{"compound": "ZnBe2Zr2", "space_group": "No. 65", "method": "r²SCAN", "imaginary dielectric function ε2 (interband only) at 3 eV": 13, "imaginary dielectric function ε2 (interband only) at 5 eV": 8.6}
{"compound": "Na3Ca2RhO6", "space_group": "C2/m", "method": "r²SCAN", "closest Rh–O contact distance [Å]": 1.94, "closest Ca–O contact distance [Å]": 2.31, "closest Na–O contact distance [Å]": 2.34}
{"compound": "PuCe2O4Te", "space_group": "No. 123", "method": "r2SCAN+U", "E_form [eV per atom]": -3.44}
{"compound": "YSmO2S", "space_group": "No. 156", "method": "r²SCAN", "closest Y–O contact distance [Å]": 2.27, "closest Sm–O contact distance [Å]": 2.31, "closest Y–S contact distance [Å]": 2.89}
{"compound": "Ga2InYCl6", "space_group": "No. 146", "method": "r2SCAN+SOC", "valence-band spin splitting [meV]": 0.00, "spin splitting of the conduction band [meV]": 48}
{"compound": "CsAtF", "space_group": "No. 139", "method": "r2SCAN+rVV10", "zz component of the Cs electric-field-gradient tensor in its principal axis system [×10²¹ V/m²]": -0.38, "electric field gradient asymmetry η at the cesium nucleus": 0.00, "magnitude of the Cs quadrupole coupling constant [MHz]": 0.031, "highest nuclear quadrupole resonance frequency of cesium [MHz]": 0.007, "zz component of the At electric-field-gradient tensor in its principal axis system [×10²¹ V/m²]": 274, "electric field gradient asymmetry η at the astatine nucleus": 0.00}
{"compound": "ScCuSrTe3", "space_group": "No. 63", "method": "r2SCAN+rVV10", "hole mass along the a-axis [m_0]": 0.19, "effective mass of holes in the c direction [m_0]": 0.62, "effective hole mass parallel to b [m_0]": 0.98}
{"compound": "orthorhombic iron disilicide", "method": "r²SCAN", "mean net atomic charge of Fe from Bader analysis [e]": -0.51, "mean net atomic charge of Si from Bader analysis [e]": 0.25}